Li2Mn3GaO8 [C2/m] by r²SCAN+U → rate of change of the band gap with pressure -5.1 meV/GPa, calculated band-gap deformation potential dE_g/d ln V 0.69 eV, volume scaling exponent of the magnetic moment 0.34, bulk modulus B 137 GPa
Ag1 La5 O7 S5 Ti2 [Pnma, #62] by r²SCAN → m_e*[010] 1.3 m₀